First-principles data

Compound; Symmetry; System; Method; Remark; Result
CaIn3; Pm-3m; on the lattice of CaPb3; MACE-MPA-0 (machine-learned potential); -; "Hill-averaged shear modulus GH 11.65 GPa; Young's modulus (Voigt–Reuss–Hill average) 28.97 GPa; single-crystal elastic constant C11 30.87 GPa; single-crystal elastic constant C12 12.79 GPa; single-crystal elastic constant C44 13.80 GPa; ν_VRH 0.243"
Ta3Nb4; I4/mmm; -; r2SCAN; -; incompressibility 187 GPa
TiCu3Al8; C222; -; PET-MAD-S 1.6 (machine-learned potential); without LO-TO splitting; highest phonon wavenumber at q = 0 (without LO–TO splitting) 427 cm-1
hexagonal YZnGa; P6̄m2, No. 187; -; BEEF-vdW; -; computed band gap Eg 0.0 eV
RbCrVCl6; P-31c; +1.5% biaxial strain in the (0001) plane, other dimensions held; PBEsol; -; net spin moment 0.7 μB/atom
monoclinic Ti₂VMoC₄; C2/m, No. 12; -; optB88-vdW; doubtful: it includes the strain energy of another functional's geometry; formation energy per atom -0.7 eV atom⁻¹
rhombohedral Pb₃Mg₂Se₅; R3̄m, No. 166; +1% equibiaxial strain in (112̄0); HSE06; -; atomic volume 26 Å3/atom
rhombohedral Cd₇S₃Te₄; R3m, No. 160; -; Stillinger-Weber (force field); -; atomic volume 30 Å3/atom
orthorhombic Sr₃LaRuZnO₈; Amm2, No. 38; -; r2SCAN; -; largest O–ligand distance in the first coordination shell 2.379 angstrom
Sr2Pd2Ag; Immm; -; PET-OMAD-S (machine-learned potential); -; frequency of the lowest Γ-point optical mode (negative values denote imaginary frequencies) 71.96 cm-1
Fe3Ni; P2/m; +2% uniaxial strain along [100]; PBEsol; -; "density of states N(E) averaged over approximately EF ± 0.2 eV 0.985 states/eV per atom; Fermi-surface average of vF 2.713 10⁵ m/s; spin polarization around the Fermi energy -42.67 %; maximum local spin moment 2.488 Bohr magnetons; E_strain 4.168 meV/atom; stress along the uniaxial loading direction (positive for tension) 6.437 GPa"
MoW5Ir4Ni2; Cm; -; r2SCAN; -; "unit-cell parameter a 26.71 angstrom; unit cell dimension b 2.754 angstrom; cell length c 4.783 angstrom; calculated density 18.24 g/cm³; mean nearest-neighbour distance 2.683 angstrom; β angle of the conventional unit cell 100.3 degrees"